TlHPO₃ (P2₁/c, no. 14), holes by HSE06 + SOC -> S (300 K, doping 1e+18 cm⁻³) 622 μV K⁻¹, S (300 K, doping 1e+19 cm⁻³) 424 μV K⁻¹, S (300 K, doping 1e+20 cm⁻³) 230 μV K⁻¹, S (300 K, doping 1e+21 cm⁻³) 70 μV K⁻¹